Calculated properties

DFT-r2SCAN run on Li₄SeO₅ (C2/c) finished: unit cell dimension a = 8.660 Å, lattice parameter b = 5.731 Å, c-axis length = 7.784 Å
DFT-r2SCAN run on MgZnSi2O6 (C2/c), Al substituting for Zn, 1 in 4 finished: unit cell dimension a = 9.682 Å, lattice parameter b = 9.136 Å, c-axis length = 5.302 Å, average distance from the dopant site to its 4 nearest neighbors = 1.799 Å, relative variation of the volume per atom = 0.779 %
DFT-r2SCAN run on PdSe (R3m) finished: unit cell dimension a = 10.73 Å, c-axis length = 3.477 Å, D_calc = 7.999 g cm⁻³, mean nearest-neighbor separation = 2.540 Å, min. internuclear distance = 2.540 Å; vs measured: PdSe (P42/m): density = 7.8 g/cm³
DFT-r2SCAN run on SrScPt₂In intermetallic (I4̄m2) finished: unit cell dimension a = 4.359 Å, c-axis length = 12.03 Å
DFT-PBEsol run on VRh₃ intermetallic (Pm3̄m), Cr_V defect, 1 out of 8 finished: unit cell dimension a = 3.753 Å, average distance from the dopant site to its 12 nearest neighbors = 2.649 Å, relative variation of the volume per atom = -0.159 %
r2SCAN+rVV10 run on tin(II) oxalate (C2/c), Pb_Sn defect, 1 out of 6 finished: unit cell dimension a = 10.26 Å, lattice parameter b = 5.406 Å, average distance from the dopant site to its 4 nearest neighbors = 2.434 Å, relative variation of the volume per atom = -0.771 %
DFT-r2SCAN run on Pb3O4 (Pbam), Tl substituting for Pb (site 1 of 2), 8.33% Tl (remark: doubtful) finished: unit cell dimension a = 6.852 Å, lattice parameter b = 9.942 Å
DFT-r2SCAN run on TiAl₂ intermetallic (P6₃/mmc) finished: unit cell dimension a = 5.115 Å, c-axis length = 8.370 Å
DFT-r2SCAN run on calcium tungsten nitride (Ca₃WN₃) (P6₃/m) finished: unit cell dimension a = 7.575 Å, c-axis length = 5.001 Å
DFT-r2SCAN run on perovskite CsCaH3 (Pm-3m) finished: unit cell dimension a = 4.608 Å; vs measured: a = 4.617 Å (cubic perovskite, 298 K, XRD)
DFT-r2SCAN run on triclinic copper tungstate, Sc_Cu defect, 1 out of 4 (remark: not the ground state) finished: unit cell dimension a = 4.735 Å, lattice parameter b = 4.920 Å, c-axis length = 5.782 Å, average distance from the dopant site to its 4 nearest neighbors = 2.058 Å, relative variation of the volume per atom = 0.602 %
r2SCAN+D3(BJ) run on 4Ha-niobium diselenide finished: unit cell dimension a = 3.460 Å, c-axis length = 25.31 Å; vs measured: a = 3.449, c = 25.19 Å (layered hexagonal)
DFT-r2SCAN run on strontium calcium niobium oxide (SrCaNb₂O₆) (I4̄2m), Mg_Ca defect, 1 out of 4 finished: unit cell dimension a = 5.587 Å, c-axis length = 8.034 Å, average distance from the dopant site to its 8 nearest neighbors = 2.615 Å, relative variation of the volume per atom = -1.480 %
DFT-r2SCAN run on Hf₆PdGa₂ intermetallic (P6̄2m) finished: unit cell dimension a = 7.835 Å, c-axis length = 3.348 Å
DFT-r2SCAN run on LiNbO2 (P63/mmc) finished: unit cell dimension a = 2.903 Å, c-axis length = 10.41 Å; vs measured: a = 2.906, c = 10.447 Å (hexagonal, X-ray powder diffraction)
DFT-HSE06 run on ScTlGeCl₆ (P312) finished: unit cell dimension a = 6.775 Å, c-axis length = 7.074 Å, D_calc = 3.158 g cm⁻³, mean nearest-neighbor separation = 2.604 Å, min. internuclear distance = 2.499 Å
DFT-r2SCAN run on tin silicide (Sn₃Si₇) (Imm2), N_Si defect (site 1 of 7), 1 out of 21 finished: unit cell dimension a = 3.967 Å, lattice parameter b = 4.068 Å, c-axis length = 28.62 Å, average distance from the dopant site to its 4 nearest neighbors = 2.017 Å, relative variation of the volume per atom = -4.110 %
DFT-r2SCAN run on RuCo2Ni (P4/mmm) finished: unit cell dimension a = 3.568 Å, c-axis length = 3.681 Å
DFT-PBEsol run on scandium bismuth oxide (Sc₆BiO₁₂) (R3̄) finished: unit cell dimension a = 9.376 Å, c-axis length = 8.718 Å
DFT-r2SCAN run on Mg₃AuZn₂ intermetallic (P4/mmm) finished: unit cell dimension a = 3.284 Å, c-axis length = 9.637 Å
DFT-r2SCAN run on niobium chromium nitride (NbCrN) (P4/nmm), Al_Cr defect, 1 out of 8 finished: unit cell dimension a = 3.023 Å, c-axis length = 7.349 Å, mean dopant–nearest-neighbour distance = 2.093 Å, relative variation of the volume per atom = 0.825 %
DFT-r2SCAN run on Sr₂AgGa₃Al₄ intermetallic (P4̄m2), Li_Ag defect, 1 out of 4 finished: unit cell dimension a = 4.367 Å, c-axis length = 11.14 Å, average distance from the dopant site to its 4 nearest neighbors = 2.678 Å, relative variation of the volume per atom = 0.204 %
DFT-r2SCAN run on hexagonal zinc telluride (P6₃mc), Fe_Zn defect, 25% Fe-doped finished: unit cell dimension a = 4.316 Å, c-axis length = 7.112 Å, average distance from the dopant site to its 4 nearest neighbors = 2.648 Å, relative variation of the volume per atom = 0.328 %
DFT-PBEsol run on Ga₂AsSb (P2₁) finished: unit cell dimension a = 4.020 Å, lattice parameter b = 7.460 Å, c-axis length = 5.779 Å